DFT results

When Ir2Ti2Mg (space group P4/mbm, tetragonal) is calculated with r2SCAN+SOC, the DOS within ~0.2 eV of EF is 0.611 states/eV per atom.
When the (010) surface of Ni2CuAl4 (space group Amm2) (6.9 Å film) is calculated with MS1, the DOS within ~0.2 eV of EF is 0.451 states/eV per atom.
When a (100) film of SrPd2Si2 (about 8 Å thick, with Zn for the outermost Pd) is calculated with TM, the DOS within ~0.2 eV of EF is 0.389 states/eV per atom.
When a (110)-oriented slab of AgAuSc (about 7 Å thick) is calculated with DFT-HSE06, the DOS within ~0.2 eV of EF is 0.524 states/eV per atom.
When PtCoSe4 (space group C2/m, monoclinic) is calculated with r2SCAN+rVV10, the DOS within ~0.2 eV of EF is 0.289 states/eV per atom.
We ran DFT-HSE06 on the (101) face of Sn3Nb4 (space group I4/mmm, tetragonal) (3.5 Å film) and found that its DOS within ~0.2 eV of EF is 0.737 states/eV per atom.
We ran DFT-PBEsol on the (100) surface of TaV2Co5 (space group I4/mmm) (3.6 Å film) and found that its DOS within ~0.2 eV of EF is 1.288 states/eV per atom.
We ran HISS on Ir5CoAl4 (space group P4/mmm) and found that its DOS within ~0.2 eV of EF is 0.093 states/eV per atom, its spin polarization near EF is 23.20 % and its largest on-site spin moment is 2.424 μB.
When the (110) face of SnCu2Sc2 (space group Cmmm, orthorhombic) (11.9 Å film) is calculated with rMS-RPBEl, the DOS within ~0.2 eV of EF is 0.717 states/eV per atom.
We ran r2SCAN+SOC on the (110) surface of Y5Pd4In (space group P4/mmm) (4.9 Å film) (remark: doubtful) and found that its DOS within ~0.2 eV of EF is 0.623 states/eV per atom.
We ran rev-vdW-DF2+SOC on MnSbTe (space group P3m1, trigonal) and found that its DOS within ~0.2 eV of EF is 0.521 states/eV per atom, its largest on-site spin moment is 2.979 μB and its largest absolute orbital contribution to an atom's magnetic moment is 0.068 μB.
When the (010) surface of Sr2AgAl (space group P21/m) (9.3 Å film) is calculated with HSE12s, the DOS within ~0.2 eV of EF is 0.640 states/eV per atom.
When the (100) face of Ga2Au2Y (space group I4/mmm, tetragonal) (7.9 Å film) is calculated with DFT-HSE06, the DOS within ~0.2 eV of EF is 0.510 states/eV per atom.
We ran DFT-r2SCAN on the (100) face of Ag2Au8Cr (space group P-1, triclinic) (9.8 Å film) (remark: not the ground state) and found that its DOS within ~0.2 eV of EF is 0.334 states/eV per atom, its spin polarization near EF is -1.44 % and its largest on-site spin moment is 3.905 μB.
When the (10-10) face of RuNb2 (space group P-3m1, trigonal) (15.6 Å film) is calculated with DFT (LDA), the DOS within ~0.2 eV of EF is 0.763 states/eV per atom.
We ran GAM on Hf3Si2 (space group P4/mbm, tetragonal) and found that its DOS within ~0.2 eV of EF is 0.656 states/eV per atom.
When the (10-10) face of BiLa3Se2 (space group P-3m1, trigonal) (15.2 Å film) is calculated with SCAN+rVV10, the DOS within ~0.2 eV of EF is 0.535 states/eV per atom.
When the (001) face of Mo6NbTa5 (space group Immm, orthorhombic) (13.5 Å film) is calculated with HSE12s, the DOS within ~0.2 eV of EF is 0.706 states/eV per atom.
When the (100) surface of AgIn5Sb (space group I4mm) (4.9 Å film) is calculated with DFT (LDA) (remark: doubtful), the DOS within ~0.2 eV of EF is 0.359 states/eV per atom.
We ran DFT (LDA) on Cu3Sc3SiGe2 (space group P-62m, hexagonal) and found that its DOS within ~0.2 eV of EF is 0.191 states/eV per atom.
We ran MVS on NbHf2C3 (space group I4/mmm, tetragonal) and found that its DOS within ~0.2 eV of EF is 0.203 states/eV per atom.
When the (11-20) face of ZnCuTe2 (space group P3m1, trigonal) (6.2 Å film) is calculated with DFT-PBEsol, the DOS within ~0.2 eV of EF is 0.743 states/eV per atom.
We ran DFT-r2SCAN on a (100) film of NbPt3 (about 9 Å thick, with Ni for the outermost Pt) and found that its DOS within ~0.2 eV of EF is 0.661 states/eV per atom.
When a (100) film of CaCu9Cd2 (about 8 Å thick, with Ag for the outermost Cd) is calculated with DFT-PBEsol, the DOS within ~0.2 eV of EF is 0.391 states/eV per atom.